Simulation summary

tetragonal Sc4P3 (space group I4/mmm, No. 139) | r2SCAN | shear elastic modulus 59 GPa | Young's modulus of elasticity 145 GPa
triclinic CH3NH3InGe2Cl6 (space group P1, No. 1) | r²SCAN+rVV10 | shear elastic modulus 6 GPa | Young's modulus of elasticity 15 GPa
cubic Co3ZnC (space group Pm-3m, No. 221) | r2SCAN | shear elastic modulus 93 GPa | Young's modulus of elasticity 243 GPa
rhombohedral ordered ZnTe0.5Se0.5 (space group R3m, No. 160) | r2SCAN | shear elastic modulus 27 GPa | Young's modulus of elasticity 70 GPa
tetragonal Ti5AlPb2 (space group P4/mmm, No. 123) | r2SCAN | shear elastic modulus 42 GPa | Young's modulus of elasticity 108 GPa
rhombohedral MgZrS3 (space group R-3, No. 148) | r²SCAN+rVV10 | shear elastic modulus 35 GPa | Young's modulus of elasticity 92 GPa
triclinic Ag13Zn2 (space group P-1, No. 2) | r2SCAN | shear elastic modulus 20 GPa | Young's modulus of elasticity 56 GPa
rhombohedral LiNbO2 (space group R3m, No. 160) | r2SCAN | shear elastic modulus 83 GPa | Young's modulus of elasticity 213 GPa
tetragonal Pd2HgAl (space group P4/mmm, No. 123) | r2SCAN | shear elastic modulus 35 GPa | Young's modulus of elasticity 96 GPa
monoclinic MgAlSbTe (space group Pc, No. 7) | r²SCAN+rVV10 | shear elastic modulus 20 GPa | Young's modulus of elasticity 53 GPa
hexagonal Sc2Hf3B2C4 (space group P63/mmc, No. 194) | r2SCAN | shear elastic modulus 167 GPa | Young's modulus of elasticity 394 GPa
triclinic ordered Hf0.5Zr0.5O2 (space group P-1, No. 2) | r2SCAN | shear elastic modulus 97 GPa | Young's modulus of elasticity 251 GPa
monoclinic BiGa(BO3)2 (space group C2, No. 5) | r²SCAN+rVV10 | shear elastic modulus 27 GPa | Young's modulus of elasticity 67 GPa
rhombohedral ordered CaTe0.2Se0.8 (space group R-3m, No. 166) | r²SCAN+rVV10 | shear elastic modulus 35 GPa | Young's modulus of elasticity 85 GPa
monoclinic La4Si2AsO8Cl (space group P21/m, No. 11) | r²SCAN+rVV10 | shear elastic modulus 49 GPa | Young's modulus of elasticity 127 GPa
Au2Zn (space group P-3m1) | r2SCAN | shear elastic modulus 21 GPa | Young's modulus of elasticity 61 GPa
orthorhombic InGa2AlAs4 (space group Pmn21, No. 31) | r²SCAN+rVV10 | shear elastic modulus 40 GPa | Young's modulus of elasticity 102 GPa
tetragonal LiBa2ScSi2 (space group P-4m2, No. 115) | r2SCAN | shear elastic modulus 22 GPa | Young's modulus of elasticity 55 GPa
GaHfSe3 (space group C2/m) | r²SCAN+rVV10 | shear elastic modulus 19 GPa | Young's modulus of elasticity 46 GPa
monoclinic Ho2Mn2O7 (space group P21, No. 4) | r²SCAN+U | shear elastic modulus 99 GPa | Young's modulus of elasticity 254 GPa
dimorphite (As4S3) (space group Pnma, No. 62) | r²SCAN+rVV10 | shear elastic modulus 7 GPa | Young's modulus of elasticity 17 GPa
orthorhombic PbGaF7 (space group Imma, No. 74) | r2SCAN | shear elastic modulus 18 GPa | Young's modulus of elasticity 45 GPa
trigonal Al35VN36 (space group P3m1, No. 156) | r2SCAN | shear elastic modulus 128 GPa | Young's modulus of elasticity 320 GPa
BiPO4 (space group P21/m) | r²SCAN+rVV10 | shear elastic modulus 37 GPa | Young's modulus of elasticity 95 GPa